r²SCAN gives the CoRhSi (013) surface in Pnma a surface energy per unit area of 2.13 J/m².
r²SCAN predicts that the (210) face of allabogdanite (Fe$_2$P) has a surface energy per unit area of 1.61 J/m².
r²SCAN predicts that the LaMg$_2$H$_7$ (103) surface in P4$_1$2$_1$2 has a surface energy per unit area of 0.69 J/m².
r²SCAN predicts that the Cd$_3$InCr$_8$AsSe$_3$S$_{12}$ (100) surface in Pm (remark: may be polar) has a surface energy per unit area of 0.87 J/m².
r²SCAN gives the TiCrMnC (001) surface in P4/nmm a surface energy per unit area of 2.07 J/m².
r²SCAN+rVV10 gives the Sr$_2$HfS$_4$ (103) surface in I$\bar{4}$2d (remark: perhaps lowered by a distortion) a surface energy per unit area of 0.50 J/m².
r²SCAN predicts that the Sr$_2$Th$_4$H$_{13}$ (101) surface in Pmmm has a surface energy per unit area of 0.86 J/m².
r²SCAN predicts that the NbV$_5$Hg$_2$ (210) surface in P$\bar{4}$m2 has a surface energy per unit area of 2.04 J/m².
r²SCAN+rVV10 predicts that the Pb$_3$InSe$_3$Br (100) surface in Pm$\bar{3}$m has a surface energy per unit area of 0.30 J/m².
r²SCAN+rVV10 gives the Li$_2$Sn$_3$S$_4$ (02$\bar{2}$1) surface in R$\bar{3}$m (remark: perhaps lowered by a distortion) a surface energy per unit area of 0.21 J/m².
r²SCAN predicts that the Mn$_5$PdPt$_4$ (100) surface in P4/m has a surface energy per unit area of 2.08 J/m².
r²SCAN predicts that the (100) surface of Tl2BaGeTe4 in I-42m has a surface energy per unit area of 0.22 J/m².
r²SCAN predicts that the Y$_2$BiSe (10$\bar{1}$0) surface in P6$_3$/mmc has a surface energy per unit area of 0.75 J/m².
r²SCAN predicts that the Nb$_6$VGe (321) surface in Pm$\bar{3}$ has a surface energy per unit area of 2.45 J/m².
r²SCAN gives the MoFe$_3$Al$_6$Si$_2$ (001) surface in C222 a surface energy per unit area of 1.98 J/m².
r²SCAN predicts that the Mg$_3$MoN$_4$ (1$\bar{4}$0) surface in P$\bar{1}$ has a surface energy per unit area of 1.19 J/m².
r²SCAN gives the Ti$_2$TcO$_6$ (110) surface in C2/m a surface energy per unit area of 0.79 J/m².
r²SCAN gives the SrMnO$_2$ (010) surface in Pna2$_1$ (remark: perhaps lowered by a distortion) a surface energy per unit area of 0.76 J/m².
r²SCAN predicts that the VCrAl (105) surface in I4mm (remark: may be polar) has a surface energy per unit area of 2.40 J/m².
r²SCAN gives the Fe$_8$Rh$_7$Ag (100) surface in Pm$\bar{3}$m a surface energy per unit area of 2.12 J/m².
r²SCAN predicts that the Li$_2$SiF$_6$ (10$\bar{1}$0) surface in P321 has a surface energy per unit area of 0.52 J/m².
r²SCAN+rVV10 gives the MnTe$_2$ (0001) surface in P$\bar{3}$m1 a surface energy per unit area of 0.23 J/m².
r²SCAN gives the beta-Ca$_2$SiO$_4$ (10$\bar{1}$) surface a surface energy per unit area of 1.02 J/m².
r²SCAN gives the TaNiB (010) surface in Pmmn (spin-paired calculation) a surface energy per unit area of 3.36 J/m².
r²SCAN gives the LiCa$_4$B$_3$N$_6$ (111) surface in Im$\bar{3}$m (remark: perhaps lowered by a distortion) a surface energy per unit area of 1.41 J/m².
r²SCAN gives the HgF$_2$ (211) surface in Fm$\bar{3}$m a surface energy per unit area of 0.47 J/m².
r²SCAN gives the (100) surface of Fe7Al in Im-3m a surface energy per unit area of 2.35 J/m².
r²SCAN gives the (0001) surface of Ti2Ni9Si in R-3m (no spin) a surface energy per unit area of 2.09 J/m².
GGA-PBEsol gives the Na$_2$FeN$_2$ (110) surface in Ibam a surface energy per unit area of 0.51 J/m².
r²SCAN gives the (001) surface of YCoAl4 in Pmma (no spin) a surface energy per unit area of 1.42 J/m².
r²SCAN gives the (100) surface of L12 Fe3Al in Pm-3m a surface energy per unit area of 2.35 J/m².
r²SCAN predicts that the Ni$_6$Si$_2$B (11$\bar{2}$1) surface in P$\bar{6}$2m (spin-paired calculation) has a surface energy per unit area of 2.09 J/m².